DFT results

free-standing (111) slab of monoclinic (P21/c) ZrO2 with 5 cation layers, after adsorption of 3 NH3 per 49 Å² on each of the two surfaces by one-shot HSE06 on r2SCAN+rVV10 orbitals and geometries (remark: this method missed its lab check; sensitive to the arrangement of H; the k-mesh can miss a band edge) -> depth of the bulk valence band maximum below the average of the two surface vacuum levels 5.25 eV